Computed values

otherwise Br-covered Si(001)-2×1, reaction SiH3CH3(g) → SiH2CH3* + H* (dissociative adsorption) at the two atoms of one dimer (bare Si and bare Si), 2.36 nm² cell | transition-state theory on rev-vdW-DF2//r2SCAN+rVV10 (remark: r2SCAN+rVV10 missed its lab check on barriers) | lg(k/s⁻¹), adsorbed state → TS, at 800 °C: 11.2 | lg(k/s⁻¹), adsorbed state → TS, at 1000 °C: 11.4
hydroxylated (-111) surface of monoclinic HfO2, bearing 2.3 terminal and 2.3 bridging OH groups per square nanometre, reaction O-H* + O-HfI3* → (O)2HfI2* + HI (later ligand exchange; following O-H* + HfI4 → O-HfI3* + HI; the grafted Hf is bonded to two O and one OH of the surface), 1.31 nm² cell | transition-state theory on RPBE//r2SCAN+rVV10 (remark: r2SCAN+rVV10 missed its lab check on barriers; the products lie above the transition state) | log10(k/s⁻¹) at 100 °C: 0.6 | log10(k/s⁻¹) at 200 °C: 3.3 | log10(k/s⁻¹) at 300 °C: 5.0 | log10(k/s⁻¹) at 400 °C: 6.3